{"formula": "[Fe(NO₃)(H₂O)₅]2+ cation in aqueous media", "case": "pentagonal bipyramidal, sextet, ligand bound by 2 O; ligand, in any protonation state: nitrate", "xc": "ωB97M-V/SMD//B3LYP-D4 with no outer waters", "lowest Wiberg bond order from Fe to the ligand's O": 0.24, "highest Wiberg bond order from Fe to the ligand's O": 0.25, "min. Fe–O(aqua) Wiberg bond order (WBO)": 0.21, "maximum iron–water bond order (Wiberg)": 0.26}
{"formula": "monocation [Fe(NO₃)₂(H₂O)₄]⁺ in water solution", "case": "octahedral, sextet, ligand bound by 2 O; ligand, in any protonation state: nitrate", "xc": "ωB97M-V/SMD//B3LYP-D4 with no outer waters", "lowest Wiberg bond order from Fe to the ligand's O": 0.32, "highest Wiberg bond order from Fe to the ligand's O": 0.33, "min. Fe–O(aqua) Wiberg bond order (WBO)": 0.23, "maximum iron–water bond order (Wiberg)": 0.27}